{"compound": "KLiPaS3", "space_group": "Cmcm", "method": "r2SCAN meta-GGA", "barycentre of the filled part of the S 3p band referenced to the valence band edge E_v [eV]": -3.41}